At the r²SCAN+rVV10 level, C8H8Cl2CoN4 [I4122] shows a mean net atomic charge of Co from Bader analysis of 1.30 e, a mean net atomic charge of C from Bader analysis of 0.56 e, a mean net atomic charge of N from Bader analysis of -1.34 e, a mean net atomic charge of H from Bader analysis of 0.13 e and a mean net atomic charge of Cl from Bader analysis of -0.72 e.